First-principles data

According to r²SCAN+rVV10, Sr2ZnBr6 (P21/c, no. 14) has an enthalpy of formation of -1.94 eV/atom. According to r²SCAN, SrCa4Pd2 (P21/m, no. 11) has a DOS at the Fermi level of 0.49 per eV per atom. At the r²SCAN+rVV10 shifted to the HSE06 gap level, RbHoSe4 (P4/nbm) (remark: 4f levels left out) shows a computed optical absorption onset relative to Eg of 1.21 eV, a photon energy hν at the 10 per micron onset of direct absorption of 2.70 eV, a direct absorption coefficient at 589 nm of 0.00 per μm and a η_max of an ideal 0.5 μm thick solar cell (direct transitions only) of 6.0 %. According to r²SCAN, SrAu4Ga (Cmcm) has an ε′(633 nm) of -17 and an optical dielectric constant (imaginary part, 633 nm) of 16. According to GW (G₀W₀@r²SCAN), MgZn2BeO4 (I-42m, no. 121) has a computed direct gap Eg^dir of 4.81 eV, a quasiparticle weight at the valence band maximum of 0.78, a QP weight at the CBM of 0.84, a computed band gap including spin-orbit coupling of 4.80 eV and a computed lowest direct bandgap including spin-orbit interaction of 4.80 eV. At the r²SCAN+U level, Mn2CrO5 (P2/c, no. 13) shows a bulk modulus B0 of 197 GPa. At the r²SCAN level, Y3Au2Si4 (C2/m, no. 12) shows an Y-4d N(EF) per eV per Y atom of 0.74, an Au-5d N(EF) per eV per Au atom of 0.068 and a Si-3p N(EF) per eV per Si atom of 0.13. At the r²SCAN level, KPbIF2 (Cmcm, no. 63) shows an avg. Bader vol. (K) of 19.9 Å^3, an avg. Bader vol. (Pb) of 24.0 Å^3, an avg. Bader vol. (I) of 49.8 Å^3 and an avg. Bader vol. (F) of 15.5 Å^3. At the r²SCAN level, CsK2InO3 (C2/m, no. 12) shows an enthalpy of formation of -1.54 eV/atom. According to r²SCAN, NiZnSn (P4/nmm, no. 129) has an interband ε2 averaged over 800–2500 nm of 23. At the HSE06 level, NaBi3V2O10 (P1) shows a computed bandgap of 3.99 eV. At the HSE06 level, C14H16N2 (P21/c, no. 14) shows a computed direct gap Eg^dir of 4.04 eV and a computed band gap including spin-orbit coupling of 4.02 eV. According to r²SCAN, Sc2N (R-3m, no. 166) has an avg. Bader vol. (Sc) of 15.4 Å^3 and an avg. Bader vol. (N) of 15.2 Å^3. According to r²SCAN, Zr3Ru2IrGa3 (P-62m, no. 189) has a Fermi-level density of states g(EF) in the presence of SOC of 0.59 per eV per atom. At the r²SCAN+rVV10 level, Fr2TlScBr6 (Fm-3m, no. 225) shows an energy above the hull (EAH) of 22 meV per atom, a volumetric mass density of 5.12 g cm⁻³ and a formation energy E_f calculated with spin–orbit coupling (SOC) of -1.789 eV/atom. According to r²SCAN, the Mössbauer hyperfine parameters of 193Ir in TiMnCo2Ir2Ga2 (P-4m2, no. 115) has a chemical isomer shift of Ir relative to iridium metal of 0.50 mm/s.